Simulation summary

At the r2SCAN+U level, Ag3CrO8P2 in C2/m, No. 12 shows a mean Bader atomic volume of silver of 17.7 Å3, a mean Bader atomic volume of chromium of 7.7 Å3, a mean Bader atomic volume of phosphorus of 2.7 Å3 and a mean Bader atomic volume of oxygen of 12.5 Å3.
According to r2SCAN+rVV10, Fr2I8Zn3 in Cm, No. 8 has a mean Bader atomic volume of francium of 46.7 Å3, a mean Bader atomic volume of zinc of 15.5 Å3 and a mean Bader atomic volume of iodine of 48.7 Å3.
According to r2SCAN+rVV10, RbAg2PSe4 in I-42m has a mean Bader atomic volume of rubidium of 25.4 Å3, a mean Bader atomic volume of silver of 23.8 Å3, a mean Bader atomic volume of phosphorus of 14.9 Å3 and a mean Bader atomic volume of selenium of 30.1 Å3.
According to r2SCAN+rVV10, C15H21BrO in P21, No. 4 has a mean Bader atomic volume of carbon of 7.9 Å3, a mean Bader atomic volume of hydrogen of 6.6 Å3, a mean Bader atomic volume of oxygen of 19.2 Å3 and a mean Bader atomic volume of bromine of 35.1 Å3.
At the r2SCAN level, RuScSn4 in I4/mcm, No. 140 shows a mean Bader atomic volume of scandium of 12.4 Å3, a mean Bader atomic volume of ruthenium of 20.1 Å3 and a mean Bader atomic volume of tin of 25.2 Å3.
At the r2SCAN level, Ag2Zr in P6/mmm, No. 191 shows a mean Bader atomic volume of zirconium of 16.1 Å3 and a mean Bader atomic volume of silver of 19.9 Å3.
At the r2SCAN+rVV10 level, SiTa4Te4 in Pbam, No. 55 shows a mean Bader atomic volume of tantalum of 15.4 Å3, a mean Bader atomic volume of silicon of 14.2 Å3 and a mean Bader atomic volume of tellurium of 39.8 Å3.
According to r2SCAN+U, BFe2O4 warwickite in P21/c, No. 14 has a mean Bader atomic volume of iron of 8.6 Å3, a mean Bader atomic volume of boron of 1.6 Å3 and a mean Bader atomic volume of oxygen of 12.7 Å3.
According to r2SCAN, AsMg23Y6 in Fm-3m, No. 225 has a mean Bader atomic volume of yttrium of 21.4 Å3, a mean Bader atomic volume of magnesium of 24.6 Å3 and a mean Bader atomic volume of arsenic of 35.2 Å3.
At the r2SCAN level, Ag2Ba8In3 in Cmmm, No. 65 shows a mean Bader atomic volume of barium of 38.0 Å3, a mean Bader atomic volume of silver of 56.1 Å3 and a mean Bader atomic volume of indium of 55.4 Å3.
At the r2SCAN level, PdPt2Rh in R-3m, No. 166 shows a mean Bader atomic volume of rhodium of 13.7 Å3, a mean Bader atomic volume of palladium of 14.3 Å3 and a mean Bader atomic volume of platinum of 15.8 Å3.
At the r2SCAN level, NiSiTa in P21/m, No. 11 shows a mean Bader atomic volume of tantalum of 13.8 Å3, a mean Bader atomic volume of nickel of 12.2 Å3 and a mean Bader atomic volume of silicon of 13.9 Å3.
According to r2SCAN+rVV10, Ca2PRh in R3m, No. 160 has a mean Bader atomic volume of calcium of 26.9 Å3, a mean Bader atomic volume of rhodium of 27.7 Å3 and a mean Bader atomic volume of phosphorus of 24.2 Å3.
According to r2SCAN+rVV10, Ag3Cl6Na2Tl in C2/m, No. 12 has a mean Bader atomic volume of sodium of 9.4 Å3, a mean Bader atomic volume of thallium of 27.7 Å3, a mean Bader atomic volume of silver of 19.7 Å3 and a mean Bader atomic volume of chlorine of 28.2 Å3.
According to r2SCAN, Co9HfTa2 in R-3m, No. 166 has a mean Bader atomic volume of hafnium of 13.5 Å3, a mean Bader atomic volume of tantalum of 14.7 Å3 and a mean Bader atomic volume of cobalt of 12.2 Å3.
At the r2SCAN level, Mn2Pt9Al in P4/mmm shows a mean Bader atomic volume of manganese of 9.6 Å3, a mean Bader atomic volume of platinum of 17.1 Å3 and a mean Bader atomic volume of aluminum of 5.1 Å3.
At the r2SCAN level, Mg3ScZr3 in P63/m, No. 176 shows a mean Bader atomic volume of scandium of 14.3 Å3, a mean Bader atomic volume of magnesium of 11.2 Å3 and a mean Bader atomic volume of zirconium of 37.3 Å3.
At the r2SCAN level, CoIr2Sc4Zn in R-3m, No. 166 shows a mean Bader atomic volume of scandium of 10.3 Å3, a mean Bader atomic volume of cobalt of 18.0 Å3, a mean Bader atomic volume of iridium of 28.4 Å3 and a mean Bader atomic volume of zinc of 18.0 Å3.
At the r2SCAN+rVV10 level, BiK2PuSe4 in P2/m, No. 10 shows a mean Bader atomic volume of potassium of 21.5 Å3, a mean Bader atomic volume of bismuth of 23.9 Å3, a mean Bader atomic volume of plutonium of 21.9 Å3 and a mean Bader atomic volume of selenium of 37.8 Å3.
According to r2SCAN+U, rubidium hexachlorouranate(IV) in C2/m, No. 12 has a mean Bader atomic volume of rubidium of 30.2 Å3, a mean Bader atomic volume of uranium of 18.7 Å3 and a mean Bader atomic volume of chlorine of 35.6 Å3.
According to r2SCAN, MnRbS3Zr in Cmcm, No. 63 has a mean Bader atomic volume of rubidium of 27.2 Å3, a mean Bader atomic volume of manganese of 12.5 Å3, a mean Bader atomic volume of zirconium of 13.4 Å3 and a mean Bader atomic volume of sulfur of 29.8 Å3.
At the r2SCAN level, Ba3O7Rh2 in I4/mmm, No. 139 shows a mean Bader atomic volume of barium of 21.9 Å3, a mean Bader atomic volume of rhodium of 10.6 Å3 and a mean Bader atomic volume of oxygen of 12.1 Å3.
At the r2SCAN level, CaF6Pd in R-3m, No. 166 shows a mean Bader atomic volume of calcium of 12.5 Å3, a mean Bader atomic volume of palladium of 10.4 Å3 and a mean Bader atomic volume of fluorine of 12.4 Å3.
According to r2SCAN, MgNi4Zr in F-43m, No. 216 has a mean Bader atomic volume of magnesium of 5.5 Å3, a mean Bader atomic volume of zirconium of 14.2 Å3 and a mean Bader atomic volume of nickel of 14.8 Å3.
According to r2SCAN, BPt3Sm in P4mm, No. 99 has a mean Bader atomic volume of samarium of 15.8 Å3, a mean Bader atomic volume of platinum of 19.4 Å3 and a mean Bader atomic volume of boron of 6.7 Å3.
At the r2SCAN level, AlNZr2 in P63/mmc, No. 194 shows a mean Bader atomic volume of zirconium of 14.7 Å3, a mean Bader atomic volume of aluminum of 24.0 Å3 and a mean Bader atomic volume of nitrogen of 12.3 Å3.
At the r2SCAN level, HP-bismuth oxide in P31c, No. 159 shows a mean Bader atomic volume of bismuth of 19.2 Å3 and a mean Bader atomic volume of oxygen of 13.9 Å3.
According to r2SCAN, Ba2MgO8P2 in P21/c, No. 14 has a mean Bader atomic volume of barium of 25.0 Å3, a mean Bader atomic volume of magnesium of 4.8 Å3, a mean Bader atomic volume of phosphorus of 2.8 Å3 and a mean Bader atomic volume of oxygen of 16.2 Å3.
According to r2SCAN, Ag2Y3Zr in P4/mmm, No. 123 has a mean Bader atomic volume of yttrium of 18.4 Å3, a mean Bader atomic volume of zirconium of 35.5 Å3 and a mean Bader atomic volume of silver of 30.3 Å3.
At the r2SCAN+rVV10 level, C15H14N2O2 in P-1, No. 2 shows a mean Bader atomic volume of carbon of 10.2 Å3, a mean Bader atomic volume of hydrogen of 6.2 Å3, a mean Bader atomic volume of oxygen of 17.2 Å3 and a mean Bader atomic volume of nitrogen of 11.8 Å3.
At the r2SCAN+U level, Bi2Fe2O9PbTi in Cmm2, No. 35 shows a mean Bader atomic volume of lead of 20.9 Å3, a mean Bader atomic volume of bismuth of 18.5 Å3, a mean Bader atomic volume of iron of 8.5 Å3, a mean Bader atomic volume of titanium of 7.4 Å3 and a mean Bader atomic volume of oxygen of 13.2 Å3.
At the r2SCAN level, MoV5 in C2/m, No. 12 shows a mean Bader atomic volume of vanadium of 12.6 Å3 and a mean Bader atomic volume of molybdenum of 19.5 Å3.